Computed values

PBEsol run on orthorhombic Sr2PdPtGe6 (space group Amm2) finished: avg. distance from Pt to its 5 NNs = 2.489 Å